DFT results

δ-Al3Ni2, shear strain of +2.25% between the [1-100] and [0001] directions by PBEsol+DMFT => highest long-lived on-site d-electron moment in the paramagnetic (PM) phase 0.000 μ_B, maximum short-time (τ = 0) d-shell moment 0.938 μ_B, effective mass enhancement 1.101
GeRh2SiSr [I4mm] by HISS => V/N 18.2 A^3/atom
C6H6S6 [P21/c], 1.5 GPa by HSE06+D3 => first-shell C bond distance (max.) 1.095 Å, (V − V0)/V0 -10.24 %
Fe2Ni3Pd3 [Pmmm], (001) plane strained biaxially by -2% by DFT-PBEsol => cell parameter a 3.562 Å, cell length b 3.633 Å, cell length c 7.514 Å, crystal density 10.37 g/cm³, nearest-neighbor distance averaged over all atoms 2.539 Å, shortest Fe–neighbor distance in the first coordination shell 2.531 Å
AlGeSb [P-3m1] by r2SCAN+rVV10 (remark: doubtful: it includes the strain energy of another functional's geometry) => ΔEf 0.00 eV atom⁻¹
bct In, +1% axial strain in the [001] direction by DFT-HSE06 => calculated electronic band gap 0.00 eV; vs expt.: unstrained In (I4/mmm): band gap = 0 eV (a metal, no gap)
BeTe [F-43m], -1.2% axial strain in the [110] direction by GAM => V/N 23.4 A^3/atom
BiCuO2 [R-3m] by DFT-HSE06 => ΔEf -0.79 eV atom⁻¹
Al4CoPtRh2 [R-3m], (0001) plane strained biaxially by -2% by DFT (LDA) => electronic density of states near the Fermi level (within about 0.2 eV) 0.629 states/eV per atom, spin polarization around the Fermi energy 7.30 %, largest local magnetic moment (spin contribution) 0.344 μ_B
Ag3P11 [Cm] by DFT-HSE06 => cell parameter a 13.00 Å, cell length b 7.599 Å, cell length c 6.659 Å, crystal density 3.823 g/cm³, nearest-neighbor distance averaged over all atoms 2.251 Å, β (conventional cell) 118.7 deg; vs expt.: density = 3.88 g/cm³ (monoclinic, X-ray density, X-ray diffraction)
N2PbSiTi4 [P2/m] by PET-OMAD-S (machine-learned potential) => ΔEf -1.16 eV atom⁻¹
PdSb2U [P4/nmm] by DFT-r2SCAN => V/N 23.3 A^3/atom
Hf4Se8SnTe2 [P3m1] by r2SCAN+rVV10 => calculated electronic band gap 0.00 eV
CdPb4S3Se2 [R3m] by DFT-r2SCAN => calculated direct band gap 0.834 eV
MoS6W [P4mm] by DFT-r2SCAN => crystal density 3.261 g/cm³, nearest-neighbor distance averaged over all atoms 2.209 Å, cell parameter a 6.331 Å, cell length c 5.998 Å, mean radius of the first coordination shell around the sulfur site 2.275 Å
C3Si2Sn7 [P3m1] by DFT-HSE06 => electronic density of states near the Fermi level (within about 0.4 eV) 0.306 states/eV per atom
CaCoS6Sr2 [P21/c], non-spin-polarized by DFT-PBEsol => electronic density of states near the Fermi level (within about 0.4 eV) 0.750 states/eV per atom
Ru3GaC [Pm-3m] by r2SCAN+rVV10 => calculated electronic band gap 0.00 eV
Ca2HP [P4/nmm] by DFT-r2SCAN => V/N 19.0 A^3/atom
AlNi9Sn2 [I4/mmm], I4/mmm chemical order, 67% hetero-pairs by DFT-r2SCAN => ΔEf -0.22 eV atom⁻¹
NbO8VY2 [I-4m2], (110) plane strained biaxially by +1% by DD-RSH-CAM => calculated electronic band gap 6.56 eV
CuRuSi2 [P4/mmm], on the lattice of CuRuAl2 by DFT-PBEsol => calculated electronic band gap 0.00 eV
AuCd2Co2RhTa2 [P-4m2], (110) plane strained biaxially by +3% by DFT-PBEsol => cell parameter a 4.130 Å, cell length c 14.80 Å, crystal density 13.23 g/cm³, nearest-neighbor distance averaged over all atoms 2.718 Å, shortest Co–neighbor distance in the first coordination shell 2.638 Å, first-shell Co bond distance (max.) 2.999 Å
Cd6SSeTe4 [P-3m1] by MACE-MPA-0 (machine-learned potential) => isotropic shear modulus μ (Hill approximation) 17.35 GPa, Hill Young's modulus EH 46.16 GPa, elastic stiffness coefficient c11 66.19 GPa, elastic stiffness coefficient c12 35.58 GPa, elastic stiffness coefficient c13 33.92 GPa, elastic stiffness coefficient c33 69.94 GPa